First-principles data

Q: What does HSE06@PBE give for rock-salt CaS?
A: The theoretical E_gap is 3.51 eV.
Experimentally, CaS (Fm-3m) has a band gap of 4.41 eV.

Q: What does GFN1-xTB (tight binding) give for InGaAlAs3 (space group P3m1)?
A: The G_VRH is 17.69 GPa, the Hill-averaged Young's modulus is 48.35 GPa, the stiffness matrix element C11 is 92.30 GPa, the stiffness matrix element C12 is 45.77 GPa, the stiffness matrix element C13 is 42.63 GPa and the stiffness matrix element C33 is 96.85 GPa.